Rh$_{2}$MnGa (space group P4/mmm, tetragonal) / DFT-r2SCAN / heat of formation -0.66 eV per atom
K$_{6}$OTe$_{2}$ (space group P$\bar{3}$m1, trigonal) / r2SCAN+rVV10 / mean Bader charge on potassium atoms 0.76 e / mean Bader charge on oxygen atoms -1.51 e / mean Bader charge on tellurium atoms -1.52 e